| formula | space group | case | method | result |
|---|---|---|---|---|
| CaPt4Au | F-43m | (100) surface, ending in 2 Pt over Ca | r²SCAN | E<sub>vac</sub> − E<sub>F</sub> 4.8 eV |
| h-BN | P63/mmc | B on N's site next to B on N's site | PBE0 | pair binding energy ((B<sub>N</sub>-B<sub>N</sub>) (q = 0) from B<sub>N</sub> (q = 0) + B<sub>N</sub> (q = 0), energy cost of separating the pair) 3.15 eV; pair binding energy ((B<sub>N</sub>-B<sub>N</sub>) (q = -1) from B<sub>N</sub> (q = -1) + B<sub>N</sub> (q = 0), energy cost of separating the pair) 2.65 eV; pair binding energy ((B<sub>N</sub>-B<sub>N</sub>) (q = -2) from B<sub>N</sub> (q = -1) + B<sub>N</sub> (q = -1), energy cost of separating the pair) 1.06 eV |